PtZnSb (F-43m, No. 216) was studied in r2SCAN meta-GGA, where its shear modulus equals 24.8 GPa, its Young's modulus equals 69.7 GPa, its Poisson ratio equals 0.40, its density equals 10.7 g/cm³, its hydrostatic bulk modulus equals 122 GPa and its universal anisotropy index equals 0.14. Within r2SCAN meta-GGA, Ta5GaP2 (I4/mcm, No. 140) is found to have a states at the Fermi level of 0.43 per eV per atom.